Co2TiSi2 (I4/mmm); AM05; min. optical phonon freq. at Γ (imag. as negative) 182.3 1/cm